DFT results

At the GLLB-SC level, Bi3Sr4Li4Sb in #107 (+0.75% uniaxial strain along [100]) (remark: doubtful) shows an electron effective mass of 0.52 m₀.